Computed values

* PdTeBr2 (P-1): r2SCAN+rVV10 formation enthalpy -0.43 eV per atom
* NaHfSe2 (P-3m1), wavelength: 633, thickness: 10: r2SCAN CIELAB yellow-blue coordinate b* -16, metric chroma (C*) 20, solar absorptance of a flat surface 61 %, visible light transmittance of a 10 nm thick film 78 %, width of the spectral range with hyperbolic behavior 0.79 eV